First-principles data

monoclinic ZrO₂ [P2₁/c], Ir_Zr defect, defect charge +2, electron spin 3/2, point symmetry ~C1 by r²SCAN on HSE06 geometries => net spin on all the Ir atoms 1.53 electrons, net spin on all the O atoms 1.43 electrons, net spin on all the Zr atoms 0.03 electrons